Simulation summary

Within HSE06, BaSr2Zn3O6 (C2) is found to have an effective mass of electrons of 0.38 m0.

Within PBEsol, rubidium calcium hydride (Pm-3m) (+2.4% (001) biaxial strain, out-of-plane dimension fixed) is found to have an effective mass of electrons of 0.49 m0.